Calculated properties

Formula & Symmetry & Functional & Result \\
\hline
SmRu$_2$SiN & Cmcm & PBE & volume 15.2 Å³ per atom \\
RbMnF$_4$ & R-3 & r2SCAN+U & theoretical smallest direct gap 2.49 eV \\
RuTa$_2$N$_2$ & I4/mmm & r²SCAN & volume 11.4 Å³ per atom \\
B2SeS & R3m & an optimally tuned hybrid (PBE-based, with a spin-orbit correction) & min. direct gap minus E$_g$ (optimally tuned hybrid DFT) 1.28 eV \\
LiDyS$_2$ & R-3m & r2SCAN+rVV10 & theoretical density 4.84 g/cm3; energy relative to competing phases -52 meV atom⁻¹ \\
NaCuMn$_2$F$_8$ & P-1 & r2SCAN+U & theoretical density 3.83 g/cm3; energy relative to competing phases 5 meV atom⁻¹ \\
sodium iodate & R3m & r2SCAN+rVV10 & net spin moment 0.00 μB per atom \\
Bi$_2$NiFeO$_6$ & P4mm & r2SCAN+U & theoretical density 8.53 g/cm3 \\